Calculated properties

* VMnRuAl (space group F-43m): r²SCAN computed energy gap 0.0 eV
* MgInAsTe (space group Pmn2_1): r²SCAN+rVV10 incompressibility 47 GPa
* V6Sn2C(11-20) surface (space group P-3m1): GGA-PBEsol γ_surf 1.9 J m-2
* Sc3BeC2H2F (space group P6_3mc): r²SCAN incompressibility 119 GPa
* FePdSnGeS4 (space group Pc): r²SCAN+rVV10 ΔE_f -0.4 eV/atom
* LiBiS2 (space group P-3m1): HSE06 with spin-orbit coupling computed energy gap 1.4 eV
* Chevrel-phase TbMo6S8: r²SCAN (remark: 4f moments left out) magnetic moment per atom 0.0 μB/atom
* KNaRuO4 (space group Pnna): r²SCAN ΔE_f -1.5 eV/atom
* HfTiSbSe6 (space group P-1): r²SCAN+rVV10 computed minimum direct band gap 0.22 eV
* AgAlTi2O6 (space group P-3m1): r²SCAN magnetic moment per atom 0.0 μB/atom
* MgZnSe2 (space group R3m): HSE ΔE_f -1.1 eV/atom
* AlMo7O12 (space group R-3): r²SCAN+U magnetic moment per atom 0.0 μB/atom